{"compound": "a free-standing (101) film of 3 cation layers cut from tetragonal (P42/nmc) Hf0.5Zr0.5O2", "system": "indexed on a 3.6 × 3.6 × 5.2 Å cell, Hf and Zr in alternate planes, with 4 H2O taken up on each face per 45 Å² cell", "method": "r²SCAN+rVV10", "remark": "this method missed its lab check; the bare film is only metastable; it may have no barrier to the lower form; only metastable", "[E(slab + n H2O) − E(bare slab) − n E(H2O)]/n [eV]": -1.263}
{"compound": "free-standing (110) slab of tetragonal (P42/nmc) ZrO2 with 6 cation layers", "system": "indexed on a 3.6 × 3.6 × 5.2 Å cell, with 1 × (O replaced by 2 F) on each face per 26 Å² cell", "method": "PBEsol on r²SCAN+rVV10 geometries", "remark": "not checked against measurements; the bare film is only metastable; it may have no barrier to the lower form; only metastable", "substitution energy per O replaced with 2 F, relative to the clean slab, with HF as reactant and H2O as by-product (negative if exothermic) [eV]": -2.464}
{"compound": "free-standing (001) slab of tetragonal (P42/nmc) HfO2 with 6 cation layers", "system": "indexed on a 3.6 × 3.6 × 5.2 Å cell, with 1 × (3 O replaced by 2 N) on each face per 25 Å² cell", "method": "r²SCAN on r²SCAN+rVV10 geometries", "remark": "not checked against measurements; the film left that phase as it relaxed, and what it became depends on the search; the bare film is only metastable", "ΔE per 3 O → 2 N substitution (vs. bare film, NH3 in, H2O out, negative if favorable) [eV]": 5.186}